[HSE06] rhombohedral Ca₃NiO₆Ti (R-3c): largest spin moment on one atom = 1.691 μB
[LDA] monoclinic CrH₆Na₃ (C2/m), -1% isotropic strain within the (001) plane: largest spin moment on one atom = 2.865 μB
[r2SCAN] C16H24Cl4CuN2 (C2): largest spin moment on one atom = 0.566 μB
[LDA] rutile nickel(II) fluoride: largest spin moment on one atom = 1.539 μB; vs expt.: ordered moment 2 μB (tetragonal, for Ni, 23 K)